We ran PET-OMAD-S (machine-learned potential) on rhombohedral Ca1 Cu1 Ga1 Pd1 (R3m, #160) and found that its bulk modulus is 53 GPa.

When orthorhombic ordered HfSi0.5Ge0.5 (Amm2, #38) is calculated with r²SCAN (remark: doubtful), the mean Fermi velocity is 4.786 10⁵ m/s.

When rhombohedral Al1 Si1 Te1 (R-3m, #166) is calculated with HSE06, the calculated smallest direct gap is 1.890 eV.

When B2NP (P-4m2) is calculated with PBEsol (remark: doubtful), the mean electron mass is 0.31 electron masses.

When trigonal ordered Cd0.625Hg0.125Zn0.25S (P3m1, #156) (on the lattice of Cd5HgZn2Se8) is calculated with AM05, the calculated smallest direct gap is 0.521 eV.

We ran LDA on Ba2CaMgZn2Se6 (C2/m) (remark: doubtful: the cell and its end members may not have kept one structure) and found that its energy of mixing from BaCaZnSe3 and BaMgZnSe3 in the Cmcm structure is -0.654 meV/atom.

When Y2Ru3Ni (R-3m) is calculated with PBEsol, the density of states within about 0.2 eV of the Fermi level is 0.707 states/eV per atom, the Drude plasma energy (mean over directions) is 3.382 eV, the Drude plasma energy (in the basal plane) is 3.993 eV, the resistivity times mean free path, ρλ (mean over directions) is 18.43 10⁻¹⁶ Ω m² and the resistivity times mean free path, ρλ (in the basal plane) is 13.35 10⁻¹⁶ Ω m².

We ran r2SCAN+D3(BJ) on rhombohedral Bi2 O4 Sr3 Te2 (R-3m, #166) and found that its volume is 21.7 Å³ per atom.

When cubic O4 Y2 Zn1 (Fd-3m, #227) is calculated with MACE-MPA-0 (machine-learned potential), the bulk modulus is 127 GPa.

When HfFe5 (Cmmm) is calculated with HSE06, the energy of formation is 0.05 eV per atom.

When tetragonal Ru1 Ta3 (P4/mmm, #123) is calculated with revTPSS, the density of states within about 0.2 eV of the Fermi level is 0.418 states/eV per atom and the mean Fermi velocity is 5.744 10⁵ m/s.

We ran mBJ on rhombohedral S2 Se1 Zn3 (R3m, #160) (+4.5% biaxial strain in the (0001) plane) and found that its calculated band gap is 3.07 eV.